Relaxed structures from a DFT study of a C vacancy near the interface of SiO2 on 4H-SiC(1-100)

They can include metastable forms and reference structures, such as a clean host or a free molecule. Learned potentials proposed many of the starting structures, and made any amorphous part.

A periodic cell (C159H8O138Si224, charge -2), relaxed in HSE06:
529
Lattice="12.3112 10.0772 0 -12.3112 10.0772 0 -0.1149 0.7693 25.09" pbc="T T T"
Si 4.508 5.279 0.143
Si -4.699 5.152 0.204
C -4.555 7.053 0.211
C 7.744 7.055 0.213
C -7.722 7.173 0.173
C 1.485 7.177 0.247
C 4.594 7.2 0.153
H -9.287 10.014 0.188
H 3.029 10.033 0.192
Si -4.707 15.217 0.194
Si 4.498 15.345 0.201
Si 1.466 5.283 0.328
C 1.462 17.244 0.273
Si -1.57 5.127 0.375
C -1.572 7.016 0.38
Si 1.424 15.353 0.359
C -1.602 17.093 0.434
Si -1.673 15.203 0.493
C -6.294 14.642 0.963
Si 3.028 2.783 1.123
C -3.168 4.525 1.144
Si -6.158 7.751 1.067
Si 3.057 7.76 1.139
Si 6.154 7.782 1.061
Si -6.217 12.762 1.122
Si 3.004 12.856 1.149
C 6.059 14.647 1.066
Si -0.022 2.631 1.178
Si -3.133 2.679 1.248
C -0.019 4.519 1.192
C 3.024 4.676 1.177
Si -9.274 7.748 1.152
Si -3.098 7.739 1.211
Si -0.034 7.75 1.196
C -9.277 9.617 1.212
C -6.156 9.62 1.167
C -3.116 9.621 1.195
C -0.082 9.626 1.216
C 3.035 9.63 1.213
C 9.172 9.628 1.215
C 6.157 9.669 1.169
Si -0.051 12.719 1.195
Si -3.158 12.765 1.237
Si 6.085 12.763 1.156
C -3.27 14.582 1.208
C -0.06 14.598 1.224
C 3.004 14.747 1.208
Si -0.065 17.812 1.23
C -0.09 19.697 1.226
Si 9.171 7.698 1.278
C 1.53 2.076 2.035
Si -7.72 10.275 2.026
Si 4.586 10.281 2.038
C -4.696 12.087 2.024
C -7.762 12.172 1.994
C 4.538 12.18 2.018
C -1.575 2.064 2.09
Si -4.653 10.236 2.086
Si 10.703 10.238 2.124
Si -10.82 10.259 2.057
Si -1.598 10.254 2.118
Si 1.492 10.267 2.06
Si 7.653 10.262 2.112
C -1.592 12.142 2.1
C 1.512 12.158 2.052
C 7.622 12.162 2.083
Si 6.215 5.262 2.773
C 6.112 7.177 2.844
Si -6.21 5.211 2.888
Si -3.131 5.199 2.927
Si 3.087 5.251 2.941
C -6.166 7.105 2.865
C 3.051 7.138 2.923
C 3.043 17.212 2.939
Si -0.016 5.189 2.958
C -3.102 7.09 2.959
C -0.022 7.086 2.951
Si -0.12 15.253 3.003
Si 3.017 15.324 2.971
C -3.175 17.137 3.011
C -0.054 17.161 2.982
Si -3.681 15.052 3.235
Si -1.565 2.693 3.844
Si 1.532 2.702 3.815
C -4.67 4.589 3.811
C -1.577 4.581 3.824
C 1.536 4.591 3.839
C 4.654 4.616 3.775
Si -4.646 7.726 3.817
Si -1.558 7.717 3.841
Si 1.517 7.74 3.826
Si 7.645 7.745 3.833
Si -7.71 7.755 3.789
Si 4.602 7.766 3.775
C -10.81 9.629 3.835
C -7.704 9.645 3.808
C -4.631 9.603 3.849
C 1.5 9.627 3.834
C 4.585 9.657 3.82
Si -7.69 12.808 3.778
Si -4.532 12.82 3.754
Si 1.499 12.785 3.834
Si 4.562 12.789 3.809
Si 7.649 12.779 3.84
C 4.574 14.678 3.816
Si 1.49 17.813 3.84
C -1.567 9.594 3.865
C 7.651 9.646 3.87
C 10.724 9.6 3.876
Si -1.581 12.784 3.865
C -1.653 14.637 3.881
C 1.484 14.673 3.863
Si -1.629 17.757 3.854
Si -0.038 0.171 4.724
C -0.018 2.075 4.71
Si -3.094 10.234 4.746
Si -9.252 10.266 4.694
Si -6.159 10.289 4.691
Si -0.031 10.256 4.729
Si 3.043 10.267 4.705
Si 6.115 10.275 4.719
Si 9.198 10.255 4.743
C -0.023 12.143 4.726
C -9.236 12.164 4.686
C -6.136 12.195 4.653
C 3.039 12.162 4.711
C 6.105 12.168 4.701
C 9.202 12.157 4.725
C -3.074 12.088 4.751
Si 4.648 5.237 5.546
Si -4.507 15.368 5.534
Si -4.649 5.223 5.59
Si -1.564 5.218 5.597
Si 1.532 5.224 5.608
C -7.709 7.126 5.578
C -4.638 7.11 5.596
C -1.558 7.105 5.616
C 1.521 7.117 5.61
C 4.612 7.136 5.569
C 7.672 7.188 5.641
Si -1.575 15.28 5.614
Si 1.5 15.3 5.63
Si 4.588 15.307 5.588
C -1.57 17.182 5.641
C 1.512 17.197 5.625
Si -6.142 12.808 6.416
C -6.122 14.69 6.411
Si -0.02 2.705 6.476
C -3.099 4.593 6.484
C -0.025 4.594 6.492
C 3.089 4.603 6.474
Si -9.25 7.746 6.482
Si -3.098 7.734 6.494
Si -0.023 7.737 6.5
Si 3.073 7.742 6.474
Si -6.171 7.753 6.466
Si 6.142 7.764 6.484
C -9.253 9.636 6.477
C -6.167 9.641 6.47
C -3.091 9.609 6.517
C -0.026 9.622 6.505
C 3.048 9.633 6.485
C 9.223 9.649 6.521
C 6.124 9.653 6.494
Si -9.241 12.79 6.451
Si -3.087 12.784 6.49
Si -0.031 12.783 6.489
Si 3.041 12.787 6.476
Si 6.123 12.785 6.462
Si 9.215 12.782 6.492
C -0.027 14.67 6.527
C 3.058 14.677 6.504
C 6.123 14.672 6.47
Si -3.101 17.836 6.509
Si -0.038 17.814 6.507
C -0.024 19.707 6.505
C -3.059 14.667 6.56
C 1.516 2.083 7.345
Si -7.705 10.273 7.336
C -7.691 12.168 7.301
C 4.587 12.163 7.332
C -1.548 2.094 7.395
Si -10.794 10.264 7.365
Si -4.63 10.267 7.363
Si -1.555 10.263 7.395
Si 1.509 10.261 7.374
Si 4.587 10.269 7.356
Si 7.674 10.269 7.371
Si 10.76 10.272 7.395
C -4.633 12.157 7.351
C -1.549 12.159 7.41
C 1.502 12.155 7.366
C 7.667 12.163 7.355
C -6.16 7.122 8.241
Si -6.153 15.309 8.191
Si 6.128 15.307 8.23
Si -3.094 5.226 8.259
Si -0.037 5.224 8.271
Si 3.077 5.224 8.258
C -3.093 7.115 8.273
C -0.03 7.116 8.288
C 3.071 7.119 8.266
C 6.15 7.124 8.251
Si -3.079 15.305 8.287
Si -0.043 15.301 8.294
Si 3.059 15.303 8.283
C -3.09 17.203 8.289
C -0.031 17.197 8.3
C 3.069 17.198 8.273
Si 1.503 2.7 9.108
C -4.649 4.598 9.094
C 1.506 4.59 9.134
C 4.633 4.599 9.142
Si -7.681 7.738 9.133
Si 1.522 7.742 9.145
Si 4.63 7.733 9.137
Si -4.628 7.751 9.144
Si 7.682 7.751 9.149
C -7.704 9.622 9.109
C -4.622 9.635 9.14
C 4.599 9.619 9.123
C 7.686 9.639 9.146
Si -7.697 12.789 9.052
Si -4.636 12.791 9.108
Si 1.493 12.776 9.127
Si 4.597 12.787 9.077
Si 7.669 12.788 9.115
C -4.644 14.677 9.102
Si -1.548 2.715 9.176
C -1.573 4.606 9.206
Si -1.573 7.747 9.179
C -10.8 9.633 9.151
C -1.547 9.635 9.178
C 1.507 9.629 9.157
C 10.766 9.643 9.179
Si -1.549 12.793 9.188
C -1.565 14.684 9.246
C 1.501 14.666 9.161
C 4.616 14.676 9.169
Si -1.573 17.828 9.189
Si 1.519 17.823 9.151
C -9.241 12.128 9.891
C -6.191 12.15 9.946
C 3.059 12.125 9.912
Si -9.239 10.231 9.991
Si 3.066 10.228 10.004
Si -6.173 10.269 9.978
Si -3.087 10.278 10.037
Si 6.134 10.267 9.986
Si 9.224 10.277 10.038
C -3.108 12.159 10.02
C 6.115 12.151 9.954
C 9.204 12.161 10.013
C 0 2.1 10.096
Si -0.016 10.27 10.081
C -0.005 12.174 10.114
Si -0.012 20.35 10.075
Si -4.655 5.237 10.835
Si -4.656 15.315 10.837
Si 1.493 5.235 10.897
C -7.636 7.118 10.923
C -4.624 7.136 10.931
C 1.525 7.126 10.925
C 4.672 7.116 10.926
C 7.686 7.138 10.938
Si 1.49 15.314 10.919
C 1.527 17.206 10.933
Si 4.662 5.222 10.953
Si -1.587 5.258 11.007
C -1.594 7.151 10.99
Si -1.583 15.336 11.032
Si 4.656 15.302 10.972
C -1.592 17.231 11.003
Si -9.263 12.778 11.585
Si 3.042 12.779 11.603
C 3.046 4.588 11.721
C -6.165 9.682 11.748
Si -6.234 12.756 11.691
Si 6.075 12.756 11.7
C 3.044 14.667 11.742
C -3.184 4.567 11.775
Si 3.117 7.695 11.764
Si -6.128 7.81 11.82
Si -0.023 7.76 11.801
Si 6.181 7.808 11.823
C -9.226 9.572 11.78
C 3.081 9.569 11.79
C -3.083 9.698 11.83
C 6.144 9.683 11.755
C 9.228 9.701 11.831
Si -3.096 12.768 11.784
Si 9.217 12.766 11.779
C -6.099 14.628 11.845
C -3.186 14.648 11.788
C 6.216 14.63 11.848
Si -0.022 17.841 11.808
Si 3.12 17.776 11.764
Si -0.002 2.753 11.904
C -0.036 4.648 11.912
Si -3.131 7.823 11.864
C -0.012 9.625 11.883
Si -0.005 12.831 11.922
C -0.033 14.728 11.94
Si -3.132 17.9 11.868
C -0.009 19.706 11.878
C 1.626 2.054 12.633
Si -7.711 10.284 12.631
Si 4.598 10.282 12.64
C 1.622 12.131 12.649
C -7.787 12.172 12.572
C -4.703 12.203 12.624
C 4.523 12.173 12.583
C 7.612 12.204 12.625
C -1.565 2.091 12.699
Si -10.731 10.227 12.671
Si 1.576 10.224 12.68
Si -4.656 10.338 12.655
Si 7.655 10.338 12.658
C -1.57 12.166 12.709
Si -1.544 10.294 12.781
Si 10.77 10.296 12.777
O -3.608 4.945 13.13
O -3.618 15.02 13.142
O 3.282 6.923 13.218
O 3.295 17.005 13.22
O -0.069 7.097 13.302
O -0.059 17.183 13.312
Si 2.992 5.332 13.423
Si 2.999 15.416 13.439
O -5.92 7.512 13.452
O 6.387 7.514 13.457
O -3.335 7.573 13.498
Si -5.16 14.522 13.502
Si 7.162 14.526 13.503
O -3.337 17.652 13.503
Si 0.088 5.502 13.596
Si 0.098 15.588 13.616
H -1.629 2.483 13.722
H -1.64 12.553 13.734
O 2.131 2.526 13.916
O 2.129 12.606 13.931
O -4.998 12.912 13.864
O 7.325 12.917 13.865
H -7.673 9.837 14.039
H 4.637 9.836 14.047
Si -8.542 12.858 14.1
Si 3.768 12.86 14.111
O 1.569 5.242 14.171
O -10.572 9.727 14.207
O -4.697 9.735 14.173
O 1.733 9.725 14.216
O 7.614 9.737 14.176
O 1.58 15.335 14.194
O 4 4.404 14.305
Si -4.649 8.11 14.32
Si 7.659 8.111 14.323
O 4.007 14.483 14.318
O -1.488 9.834 14.359
O 10.824 9.838 14.355
O -5.671 5.12 14.843
O -0.914 5.085 14.795
O -5.69 15.192 14.839
O -0.901 15.176 14.817
O -8.113 12.171 15.472
O 4.193 12.169 15.482
Si 1.768 19.089 15.649
O 2.796 7.751 15.741
Si 1.766 9.01 15.657
O 2.795 17.829 15.737
O -4.648 7.838 15.916
O 7.659 7.84 15.918
Si -1.12 9.425 15.884
O 0.243 18.617 15.949
Si -1.122 19.499 15.879
O 0.241 8.538 15.957
O -1.292 3.099 16.449
Si -0.973 4.682 16.357
O -7.238 6.415 16.45
Si -0.959 14.768 16.377
Si -6.205 15.243 16.363
Si 6.107 15.244 16.362
O 5.079 6.419 16.455
O -1.279 13.184 16.462
O -2.35 8.698 16.609
O -2.347 18.762 16.601
O -10.02 10.105 16.738
O 2.292 10.104 16.744
Si -8.325 7.533 16.826
Si 3.991 7.535 16.827
O -0.786 10.71 16.784
O 11.517 10.704 16.785
Si -8.115 12.92 16.904
Si 4.202 12.921 16.913
O 5.489 13.87 16.948
O -6.834 13.876 16.955
O 2.946 3.847 17.096
O 0.449 4.928 17.129
O -2.186 5.446 17.083
O -7.683 9.028 17.085
O 4.631 9.032 17.085
O 2.962 13.935 17.116
O -2.172 15.534 17.097
O -4.888 5.28 17.241
Si -3.801 8.362 17.233
Si 8.512 8.36 17.231
O 0.461 15.009 17.157
O -4.877 15.347 17.224
Si -0.624 2.037 17.469
Si -0.607 12.117 17.474
O 0.921 2.43 17.726
Si -8.715 10.152 17.708
Si 3.598 10.154 17.712
O 0.94 12.505 17.723
Si 1.526 3.929 17.839
O -8.123 11.649 17.913
O 4.193 11.65 17.921
Si 1.54 14.004 17.858
Si -3.517 5.534 17.999
O -4.537 9.635 17.97
O 7.792 9.642 17.966
Si -3.514 15.609 17.996
O 3.258 7.119 18.213
O 3.25 17.193 18.211
O -3.631 7.143 18.323
O -3.64 17.217 18.321
O -1.302 2.13 18.921
O -1.274 12.21 18.93
O -3.447 4.369 19.139
O -3.442 14.433 19.125
O -9.119 9.604 19.178
O 3.195 9.607 19.181
O 1.8 4.348 19.37
O 1.814 14.402 19.394
Si -4.315 10.205 19.511
Si 8.005 10.206 19.509
Si -8.984 8.026 19.553
Si 3.33 8.029 19.555
O -2.746 9.796 19.649
O 9.567 9.787 19.669
O -4.447 11.866 19.779
O 7.871 11.87 19.774
O -7.505 7.776 20.138
O 4.802 7.78 20.151
Si -3.777 13.336 20.306
Si 8.533 13.335 20.31
O 2.066 7.635 20.448
O -0.627 8.184 20.358
O -0.617 18.261 20.365
Si -1.056 2.171 20.524
O -5.326 9.317 20.474
O 6.983 9.329 20.462
Si -1.049 12.248 20.535
O 2.072 17.712 20.461
Si -1.658 9.384 20.769
Si -1.65 19.46 20.785
Si 1.183 4.357 20.865
Si 1.194 14.425 20.889
O 0.166 3.109 20.981
O 0.381 5.762 21.041
O 0.175 13.177 21.012
O 0.392 15.831 21.045
O -2.429 2.806 21.083
Si 0.604 7.368 21.073
Si -6.226 8.068 21.079
Si 6.092 8.079 21.076
O -0.802 10.735 21.059
O 11.517 10.74 21.053
O -2.428 12.88 21.078
Si 0.607 17.438 21.081
O 6.923 6.695 21.232
O -5.398 6.68 21.251
O -4.546 14.281 21.405
O 7.757 14.267 21.423
O 2.391 4.146 21.944
O -2.645 8.961 21.963
O 9.702 8.972 22.001
O 2.404 14.229 21.974
Si -4.533 5.647 22.174
Si -4.519 15.742 22.159
O -3.078 16.517 22.331
O -3.092 6.419 22.35
O -6.866 8.326 22.529
O 5.469 8.368 22.526
O 0.627 7.912 22.576
O 0.62 17.968 22.589
Si -2.949 7.875 23.088
O 2.925 8.988 23.126
Si -2.936 17.951 23.114
O -9.4 8.963 23.157
Si 2.698 4.517 23.494
Si 2.703 14.585 23.531
Si -7.859 8.915 23.641
Si 4.462 8.945 23.631
O -5.009 5.459 23.721
O 4.019 5.462 23.712
Si 1.402 8.798 23.666
O -11.573 10.284 23.713
O 0.756 10.304 23.708
O -7.342 10.467 23.748
O 4.96 10.508 23.749
O -5.003 15.554 23.69
Si 1.382 18.854 23.688
O 4.054 15.494 23.778
O 1.401 5.405 23.918
O -4.323 8.213 23.923
O 7.995 8.227 23.931
O -1.82 10.916 23.914
O 10.475 10.926 23.929
O -4.663 10.954 23.886
O 7.635 10.975 23.883
O 1.413 15.483 23.946
H -1.636 5.479 24.053
O -1.673 8.087 24.062
O -1.679 18.151 24.114
H -1.741 15.578 24.159
Si -0.351 1.014 24.604
O 2.845 3.272 24.561
Si -0.34 11.108 24.597
Si -6.142 11.173 24.573
Si 6.162 11.204 24.576
Si -3.24 11.268 24.63
Si 9.053 11.256 24.646
O 2.836 13.335 24.591
O -6.376 12.774 24.737
O -0.108 2.632 24.791
O -0.108 12.721 24.801
O 5.95 12.813 24.76
O -3.202 12.88 24.822
O 9.072 12.882 24.842
